Within GGA-PBEsol, the (001) surface of Pd2Ni3 (C2/m) (5.5 Å film) is found to have a magnetic moment of 0.60 μB/atom.
Within GGA-PBEsol, the MnCuKS2 (1 0 0) surface (I-4m2) (7.8 Å thick film) is found to have a magnetic moment of 1.00 μB/atom.
the CuAl2-type Fe2B (1 0 1) surface (8.0 Å thick film) was studied in GGA-PBEsol, where its magnetic moment equals 1.30 μB/atom.
the Heusler SnMnNi2 (1 1 0) surface (Fm-3m) (4.3 Å thick film) was studied in GGA-PBE, where its magnetic moment equals 1.17 μB/atom.
Within GGA-PBEsol, Ni2CoFe (Pmmm) is found to have a magnetic moment of 1.39 μB/atom.
A sheet of VPt2Se6 (C2/m) (1 layer) was studied in PBE+D3(BJ) (remark: doubtful: the cell's symmetry or starting geometry may have kept it from a lower structure), where its magnetic moment equals 0.12 μB/atom.
the Zn2EuPAs (11-20) surface (P3m1) (6.1 Å thick film) was studied in r²SCAN, where its magnetic moment equals 1.40 μB/atom.
Ni2Co2Fe (C2/m) was studied in GGA-PBEsol, where its magnetic moment equals 1.41 μB/atom.
the CuMn (11-20) surface (R-3m) (9.0 Å thick film) was studied in GGA-PBEsol (remark: not the ground state), where its magnetic moment equals 1.81 μB/atom.
the SnFe3 (0001) surface (P63/mmc) (6.4 Å thick film) was studied in GGA-PBEsol, where its magnetic moment equals 1.69 μB/atom.
Fe2CoNi (Imm2) was studied in LDA, where its magnetic moment equals 1.66 μB/atom.
the CuCo (10-10) surface (P-3m1) (8.7 Å thick film) was studied in GGA-PBE, where its magnetic moment equals 0.84 μB/atom.
Within GGA-PBE, the Cu3Co (0 0 1) surface (Cmcm) (3.5 Å thick film) is found to have a magnetic moment of 0.41 μB/atom.
The (110) surface of CoCu2 (I4/mmm) (8.7 Å film) was studied in GGA-PBEsol, where its magnetic moment equals 0.56 μB/atom.
Within GGA-PBEsol, the (100) surface of BaFe2PAs (I4mm) (3.8 Å film) is found to have a magnetic moment of 0.78 μB/atom.
the NiAs-type CrSb (10-10) surface (3.4 Å thick film) was studied in WC, where its magnetic moment equals 1.58 μB/atom.